DFT results

ScPuSe2 (space group R-3m); r²SCAN; unscreened intraband plasma energy: 3.17 eV; minimum principal-axis bare plasma energy ħω_p,min: 2.31 eV; ħω of the lowest plasmon: 16.99 eV; negative of the ratio of the real to the imaginary part of the permittivity at 633 nm: 0.65; opaque-surface solar absorptance α_sol: 50 %; T_lum (film thickness 10 nm): 57 %
yttrium hypocarbide (space group No. 63); r²SCAN; L* value: 67; CIELAB red-green coordinate a*: 2; b* (CIELAB color): 4; C*ab: 5
FrRbS2 (space group No. 44); HSE06; calculated smallest direct band-gap energy Eg,dir: 2.81 eV; calculated band gap with SOC: 2.52 eV; calculated SOC-corrected minimum direct gap: 2.75 eV
Na3CeAc2S6 (space group No. 12); r2SCAN+rVV10; effective mass of electrons at an angle of 4° to the normal of the (100) plane: 6.1 m_e; b-axis electron effective mass: 7.4 m_e; conduction-band effective mass at 4° from the c axis: 8.0 m_e
Cu11Mn13O32 (space group No. 12); r2SCAN+U; saturation magnetization: 0.77 T
Cd2FePuO6 (space group No. 148); r2SCAN+U; absolute value of eQV_zz/h at the oxygen nucleus: 2.58 MHz; highest O NQR frequency: 0.755 MHz
CaGeI4 (space group No. 12); r2SCAN+rVV10; conduction-band effective mass: 0.42 m_e
Ca10(AsO4)6S (space group No. 147); r²SCAN; S 3p electron count per atom (filled states): 5.4; normalized first moment of the occupied S 3p projected density of states about the VBM: -0.19 eV
ScRh5Al4 (space group No. 123); r²SCAN; bare plasma frequency ωpl: 3.88 eV; Fermi velocity vF (rms): 5.38 ×10⁵ m/s; ρ0 × λ: 20.2 ×10⁻¹⁶ Ω m²; plasma frequency along the direction where it is lowest: 3.68 eV; maximum Drude plasma frequency: 3.97 eV; ρλ product along the best axis: 19.3 ×10⁻¹⁶ Ω m²
pyrochlore In2Ru2O7; r²SCAN; elastic stiffness constant C11: 355 GPa; elastic stiffness constant C12: 139 GPa; elastic stiffness constant C44: 81.4 GPa
C4H2CsN3O4 (space group No. 14); r2SCAN+rVV10 shifted to the HSE06 gap; long-wavelength refractive index: 1.70; high-frequency relative permittivity: 2.90; RI at 589 nm: 1.73; zero-frequency electronic birefringence Δn(0): 0.347; birefringence at 589 nm: 0.374; Abbe coefficient: 36
Au3Sb2 (space group No. 15); r²SCAN; volume: 24.0 Å^3/atom